Simulation summary

- Si(001)-(2×1)-H surface, reaction SnCl4(g) + H* → SnCl3* + HCl(g) (exchange with a surface group; the two bonds swap partners) at a surface Ge atom next to Si, surface cell area 2.36 nm²: ωB97M-V//r2SCAN+rVV10 with a CCSD(T) cluster correction (remark: not checked against measurements) E_ads before reaction (negative = bound) -0.46 eV, energy of the separated products relative to the separated reactants -0.60 eV, E_rxn with the gaseous product still adsorbed, relative to the separated reactants -0.84 eV, desorption energy of the gaseous product 0.24 eV
- clean buckled-dimer Si(100)-p(2×2), reaction Hf(NEtMe)4 → Hf(NEtMe)3* + NEtMe* (dissociative adsorption), surface cell area 1.18 nm²: RPBE//r2SCAN+rVV10 (remark: not checked against measurements) E_ads before reaction (negative = bound) -1.06 eV, reaction energy for the lowest-energy site found, from separated reactants to product -1.25 eV
- amorphous Al2O3 with 7.2 F/nm², ligand transfer F* + Si(CH3)4 → CH3* + SiF(CH3)3, which hands CH3 to a top Al atom (originally bonded to 2 O and 2 F), surface unit cell of 1.11 nm²: ωB97M-V//r2SCAN+rVV10 (remark: not checked against measurements; one patch of a glass that a learned potential made; the surface is metastable, as it has a lower form) E_ads before reaction (negative = bound) -0.55 eV, energy change from the separated reactants to the products as adsorbed, desorption not included -0.14 eV, reaction energy ΔE = E(separated products) − E(separated reactants), lowest-energy surface structure found 0.17 eV
- fluorinated anatase TiO2(001), with 4.7 terminal F per nm², etch step HCl(g) → Cl (on 1 Ti) + H (on 1 O) (HCl splitting its H-Cl bond, starting over Ti and O), surface unit cell of 1.28 nm²: rev-vdW-DF2//r2SCAN+rVV10 (remark: not checked against measurements) E_ads before reaction (negative = bound) -0.17 eV, ΔE_rxn (separated reactants → product) -0.43 eV
- α-cristobalite SiO2(101) surface with a single-silanol density of 4.9 nm⁻², reaction O-H* + BBr3 → O-BBr2* + HBr (first ligand exchange), surface cell area 1.63 nm²: HSE06-D3(BJ)//r2SCAN+rVV10 (remark: not checked against measurements) E_ads before reaction (negative = bound) -0.93 eV, energy of the separated products relative to the separated reactants -0.80 eV, overall reaction energy at the best site found, separated reactants to separated products -0.85 eV, E_rxn with the gaseous product still adsorbed, relative to the separated reactants -1.25 eV, desorption energy of the gaseous product 0.45 eV
- hydroxylated hexagonal-phase La2O3 (0001) (OH coverage = 10.0 nm⁻²), reaction O-H* + HfCl4 → O-HfCl3* + HCl (first ligand exchange), surface cell area 1.20 nm²: RPBE//r2SCAN+rVV10 (remark: not checked against measurements; other bonds change too) E_ads before reaction (negative = bound) -1.84 eV, energy of the separated products relative to the separated reactants -0.83 eV, E_rxn with the gaseous product still adsorbed, relative to the separated reactants -1.00 eV, desorption energy of the gaseous product 0.17 eV
- β-Si3N4 (0001) slab with 6.0 surface NH2 and 6.0 surface NH per square nanometer, etch step (*N)2(*NH)SiF + CH2F2(g) → (*N)2SiF2 + *NH(CH2F) (CH2F2 breaking the Si-N back bond (to *NH)), surface unit cell of 1.50 nm²: HSE06-D3(BJ)//r2SCAN+rVV10 (remark: not checked against measurements) E_ads before reaction (negative = bound) -0.25 eV
- Mo(110), with half a layer of O in threefold hollows (2×1), reaction AlMe3 → AlMe2* + Me* (dissociative adsorption), 1.12 nm² cell: rev-vdW-DF2//r2SCAN+rVV10 (remark: not checked against measurements) E_ads before reaction (negative = bound) -1.25 eV, reaction energy ΔE, separated reactants → product -2.36 eV
- otherwise clean GaAs(110) surface, reaction H2(g) + CH3* → H* + CH4(g) (exchange with a surface group; the molecule's H atom bonds to the surface group's C atom, and the rest of the molecule stays on the surface) at a surface Ga atom, with an H-terminated As neighbour, 1.35 nm² supercell: rev-vdW-DF2//r2SCAN+rVV10 (remark: not checked against measurements) E_ads before reaction (negative = bound) -0.06 eV, energy of the separated products relative to the separated reactants -0.04 eV, E_rxn with the gaseous product still adsorbed, relative to the separated reactants -0.19 eV, desorption energy of the gaseous product 0.16 eV
- fluorinated monoclinic ZrO2(-111), with 18.0 F per nm², ligand transfer F* + BCl3 → Cl* + BFCl2, which hands Cl to a top Zr atom (originally bonded to 5 F and 3 O), 1.33 nm² cell: RPBE//r2SCAN+rVV10 (remark: not checked against measurements; the starting site has a lower form; the surface is metastable, as it has a lower form) E_ads before reaction (negative = bound) 0.35 eV, ΔE (separated reactants → separated products) 0.01 eV, energy change from the separated reactants to the products as adsorbed, desorption not included 1.47 eV
- uncovered monoclinic HfO2 (-111), etch step Cl2(g) → Cl (on 1 Hf and 1 O) + Cl (on 1 Hf) (Cl2 breaking its Cl-Cl bond), surface unit cell of 1.31 nm²: RPBE//r2SCAN+rVV10 (remark: not checked against measurements) E_ads before reaction (negative = bound) 0.01 eV, ΔE_rxn (separated reactants → product) 0.26 eV
- α-AlF3(01-12), six-coordinated site, ligand transfer F* + SiCl4 → Cl* + SiFCl3, which hands Cl to a top Al atom (originally bonded to 6 F; already with 1 Cl in place of as many F), surface unit cell of 1.92 nm²: r2SCAN+rVV10 (remark: not checked against measurements) E_ads before reaction (negative = bound) -0.65 eV, energy change from the separated reactants to the products as adsorbed, desorption not included 0.39 eV, reaction energy ΔE = E(separated products) − E(separated reactants), lowest-energy surface structure found 0.34 eV